Simulation summary

* (1 0 0)-oriented YbGa2Al2 surface [I4/mmm], film thickness 4.1 Å: PBEsol (remark: doubtful) N(E) within ~0.2 eV of E_F 1.363 states/eV per atom